Computed values

freestanding ZrO2 membrane with (001) faces and 6 cation layers, derived from the monoclinic P21/c polymorph, 2×1 surface cell, unpassivated surfaces, 2 Dy_Zr and 1 V_O per 54 Å² supercell, dopants in the central layers of the slab
functional: r2SCAN+rVV10
remark: not checked against measurements; includes the doped film's leaving its phase
solution energy (taking up bixbyite Dy2O3 and giving off monoclinic ZrO2): 0.137 eV per Dy
magnitude of the change on doping in the vacuum-level step: 0.04 eV